{"compound": "ordered CdS0.5Te0.5", "space_group": "R3m", "system": "neutral Cd_Te (site 2 of 4), 48-atom supercell", "method": "r2SCAN+D3(BJ)", "remark": "doubtful: the moment doesn't fit the electron count, so bands are partly filled on this k-mesh", "total spin magnetic moment of the cell [μB]": 1.556, "largest atomic spin magnetic moment [μB]": 0.170}
{"compound": "YNi2Ga", "space_group": "R-3m", "system": "(10-10) surface, 11.8 Å film", "method": "DFT (r2SCAN)", "γ_surf [J/m²]": 1.71}
{"compound": "La3ZnN", "system": "(11-20) film, ~11 Å thick, indexed on the ordered crystal's axes, outermost La replaced by Lu", "method": "DFT (PBEsol)", "work function [eV]": 2.67}
{"compound": "MgSiPAs", "space_group": "Cc", "method": "DFT (PBEsol)", "incompressibility [GPa]": 69}
{"compound": "ZrSnS4", "space_group": "P2_1/m", "system": "sheet, 1-layer-thick film", "method": "r2SCAN+D3(BJ)", "ΔH_f [eV per atom]": -1.14}
{"compound": "CaRu6P4", "space_group": "P-6m2", "system": "neutral N_i, 33-atom cell, μ_i = μ_i(pure element)", "method": "optB86b-vdW", "remark": "doubtful: it includes the strain energy of another functional's geometry", "ΔE_f [eV]": 1.50}
{"compound": "VSe2H", "space_group": "R3m", "system": "sheet, 5 layers", "method": "HSE06+D3(BJ)", "remark": "doubtful", "CBM depth below vacuum [eV]": 4.15}
{"compound": "TaNb2Mo3", "space_group": "Cmm2", "system": "Zr_Ta, sublattice concentration 1/4", "method": "r2SCAN+SOC", "DOS within ~0.4 eV of E_F [states/eV per atom]": 0.753}
{"compound": "Na2Li2SrP2", "space_group": "R-3m", "system": "neutral P vacancy, 49-atom cell", "method": "v2-sregTM", "remark": "doubtful", "total spin magnetic moment of the cell [μB]": 0.250, "largest atomic spin magnetic moment [μB]": 0.005}
{"compound": "V3Mo2Rh(1 0 1) surface", "space_group": "P4/mmm", "system": "film 11.5 angstroms in thickness", "method": "hybrid DFT (HSE06)", "work function [eV]": 3.59}
{"compound": "BaPdIn(0 1 0) surface", "space_group": "C2/m", "system": "film 4.7 angstroms in thickness", "method": "PET-OMat-S (machine-learned potential)", "γ_surf [J/m²]": 0.61}
{"compound": "KNaC2", "space_group": "Pnma", "system": "Rb substituting for K, 1 in 8", "method": "PET-OMat-S (machine-learned potential)", "substitution energy [eV]": 0.15}
{"compound": "Tl2Sn2S3", "space_group": "C2/c", "system": "In_Sn, sublattice concentration 1/8", "method": "DFT (PBEsol)", "remark": "doubtful", "total spin magnetic moment of the cell [μB]": 0.444, "largest atomic spin magnetic moment [μB]": 0.077}
{"compound": "Cu2PS4", "space_group": "I-42m", "system": "Se_P, sublattice concentration 1/8", "method": "DFT-LDA", "DOS within ~0.4 eV of E_F [states/eV per atom]": 0.668}
{"compound": "CaPtSiGe2", "space_group": "I4mm", "system": "La_Ca, with 10% lanthanum", "method": "hybrid DFT (HSE06)", "DOS within ~0.4 eV of E_F [states/eV per atom]": 0.288}
{"compound": "BaSrAg2AsSb", "space_group": "Imm2", "method": "BEEF-vdW", "remark": "doubtful: it includes the strain energy of another functional's geometry", "alloy formation enthalpy from the P-6m2 parent compounds Ba2Ag2AsSb and Sr2Ag2AsSb [meV atom⁻¹]": 6.228}
{"compound": "Cu2Al3", "space_group": "P-3m1", "method": "hybrid DFT (HSE06)", "DOS within ~0.4 eV of E_F [states/eV per atom]": 0.195}
{"compound": "soluble anhydrite (calcium sulphate)", "space_group": "P6_422", "system": "Na_Ca, sublattice concentration 1/6", "method": "DFT (r2SCAN)", "total spin magnetic moment of the cell [μB]": 1, "largest atomic spin magnetic moment [μB]": 0.071}
{"compound": "V2GaC", "space_group": "P63/mmc", "method": "PBEsol+DMFT", "largest paramagnetic-state d-shell local moment at long times [μB]": 0.155, "largest instantaneous d-shell moment m_inst [μB]": 1.805}
{"compound": "delafossite copper(I) aluminate", "space_group": "R-3m", "system": "Sb_Cu, sublattice concentration 1/13", "method": "DFT (r2SCAN)", "total spin magnetic moment of the cell [μB]": 2, "largest atomic spin magnetic moment [μB]": 0.191}
{"compound": "MnNi2Zn", "space_group": "Fm-3m", "system": "Co_Ni, sublattice concentration 1/16", "method": "PBEsol+DMFT", "largest paramagnetic-state d-shell local moment at long times [μB]": 3.448, "largest instantaneous d-shell moment m_inst [μB]": 3.606}
{"compound": "RbSr2BiO5", "space_group": "Immm", "system": "F substituting for O (6-fold site), 1 in 20", "method": "SevenNet-0 (machine-learned potential)", "substitution energy [eV]": -1.41}
{"compound": "Sc2TiRu3Si3", "space_group": "Cm", "system": "Ni substituting for Si (next to 3 Ru, 4 Sc and 2 Ti), 1 in 9", "method": "DFT (r2SCAN)", "substitution energy [eV]": 1.50}
{"compound": "SrAuSbTe3(0 1 0) surface", "space_group": "P2_1/m", "system": "film 8.8 angstroms in thickness", "method": "HSE12", "computed E_g [eV]": 1.59}